RPA@r2SCAN predicts that cubic Se1 Te1 Ti6 (Pm-3, no. 200) has an E_form of -0.3 eV per atom.
PET-OMat-S (machine-learned potential) predicts that a tantalum dopant on a titanium site in monoclinic intermetallic TiAl7 (P2/m, no. 10) (substitution level 1/4) has a substitutional energy of 0.3 eV.
DFT (LDA) predicts that Mn2Co2Ni2Au2N (Fmmm) has a magnetization M of 0.9 Bohr magnetons per atom.
v2-sregTM predicts that the (010) facet of monoclinic strontium iridium silicide Sr2Ir2Si (C2/c, no. 15) (d_slab = 9.2 Å) has a density of states N(E) averaged over approximately EF ± 0.2 eV of 0.630 states/eV per atom.